α-VTeO4 (space group P21/c), (100) surface / r2SCAN+D4 / ionization potential (IP): 6.0 eV
Aurivillius-phase Ti₄Bi₄CaO₁₅ (space group Cmc2₁) / DFT-r2SCAN / net spin moment: 0.0 μ_B/atom
rhombohedral ReWLaBaN₆ (space group R3) / DFT-r2SCAN / shear modulus: 33.7 GPa / E: 93.1 GPa
orthorhombic GeSe / r2SCAN+rVV10 / E_form: -0.2 eV per atom [experimental value: formation enthalpy = -50.3 kJ/mol (298.15 K)]
orthorhombic CoSb₂ (space group P2₁2₁2) / DFT-r2SCAN / calculated density: 8.33 g/cc / decomposition energy (negative if stable): 43 meV per atom / atomisation energy per atom: 3.36 eV per atom / electronic density of states at the Fermi level N(E_F): 0.18 per eV per atom [experimental value: CoSb2 (P21/c): density = 8.34 g/cm³ (300 K)]
chalcopyrite-ordered GaInAs₂ / r2SCAN+rVV10 / E_form: -0.4 eV per atom
orthorhombic Ga₂Pd₅Ge (space group Pbam), (201) surface plane, slab: large / DFT-r2SCAN / DFT-r2SCAN adsorption energy of atomic hydrogen: -0.38 eV / DFT-r2SCAN adsorption energy of atomic sulfur: -1.19 eV / difference in adsorption energies (H minus S) at the r²SCAN level: 0.81 eV
cubic V₂Y₂O₇ (space group Fd3̄m) / DFT-r2SCAN / shear modulus: 95 GPa / E: 247 GPa
LaSiO2N (space group C2/c), (10-1) surface / DFT-r2SCAN / ionization energy (IE) calculated with a semilocal XC functional: 5.94 eV / electron affinity at the semilocal level: 1.72 eV
ZrCoNi4 (space group F-43m) / DFT-r2SCAN / average formation energy E_f for a vacancy set: 1.93 eV
K2PdTe2 (space group Immm), (011) surface / r2SCAN+rVV10 / ionization potential (IP): 3.8 eV
tetragonal Zn₄CuBa₄Cs₂Ge₄Si₂₅ (space group I4̄) / r2SCAN, harmonic / softest optical mode frequency at the Γ point (r2SCAN, negative for an unstable mode): 44 cm-1 / highest optical phonon frequency at the Gamma point calculated with r2SCAN without LO/TO splitting: 426 cm-1 / min. cell-doubling phonon freq. (r2SCAN, imaginary as negative): 42 cm-1 / frequency of the leading phonon instability in r²SCAN (negative, 0 if no mode is unstable): 0 cm-1 / maximum phonon energy ħω_max (r²SCAN): 427 cm-1 / r2SCAN phonon frequency averaged over all modes: 229 cm-1
monoclinic Ti₄N₅ (space group C2/m), (201) surface plane / DFT-r2SCAN / surface energy per unit area: 1.1 J m⁻²
cubic Bi₃Ge₃O₁₁ (space group Pn3̄) / DFT-r2SCAN / calculated density: 8.85 g/cc / atomisation energy per atom: 4.42 eV per atom / electronic density of states at the Fermi level N(E_F): 0.25 per eV per atom
monoclinic ScBi₂YO₈ (space group C2/c) / DFT-r2SCAN / calculated E_gap: 1.4 eV
AlB2-type ZrB₂, dilute limit of Cr doping / DFT-r2SCAN / solution energy of Cr on the Zr site: 0.19 eV / E_sol(Cr_Zr) at the solubility limit: 1.32 eV / volume change per Cr atom substituting for Zr: -4.7 Å3 / Cr_Zr–vacancy binding energy: 0.31 eV
Ac5Ni6Rh4B10C5 (space group I-4m2), (116) surface, no spin / DFT-r2SCAN / surface energy per unit area: 1.3 J m⁻²
β-B2O3 (space group Cmc21), (010) surface / DFT-r2SCAN / surface energy per unit area: 0.6 J m⁻² [experimental value: B2O3 (phase not stated): mean surface energy = 0.096 J/m² (solid)]
tetragonal NaCa₅Cr₄Si₅O₂₄As (space group I4̄c2), neutral vacant O site (Va_O), under oxygen-rich conditions / r2SCAN+U / defect formation enthalpy ΔH_f: 3.2 eV
MnCo5Pt4 (space group C2), (001) surface / DFT-r2SCAN / surface energy per unit area: 1.6 J m⁻²
hexagonal LiBC (space group P6₃/mmc) / TASK / calculated difference between the minimum direct gap and the fundamental gap with the TASK functional: 0.77 eV
Dy3YN4 (space group P63/mmc) / DFT-HSE06 (remark: 4f levels left out) / calculated min. direct gap: 1.80 eV / calculated E_gap with SO coupling: 1.52 eV
orthorhombic LiSi₂P₃ (space group Cmc2₁), (100) surface plane, slab: large / the study of adsorption in HSE06+D4 (starting from r2SCAN's structures) (remark: at this coverage) / H* adsorption energy ΔE_ads (hybrid DFT, HSE06+D4): 0.27 eV
MoSn15Ge16Si31N (space group P1), (010) surface / DFT-r2SCAN / surface energy per unit area: 1.0 J m⁻²